Crystal	Case	Functional	Remark	Electric quadrupole coupling constant C_Q of the O-17 nucleus [MHz]
amorphous InGaZnO4	O atom (bonded to 3 Ga; 2.86 Å from the defect) at interstitial H (charge -1; as H on metal; nearest metals Zn at 1.7 Å, Ga at 1.7 Å, Zn at 2.7 Å, Ga at 3.2 Å and Ga at 3.2 Å)	LAK on r2SCAN geometries	such values missed their lab check; a learned potential made the glass; usually not the lowest form at this charge	3.18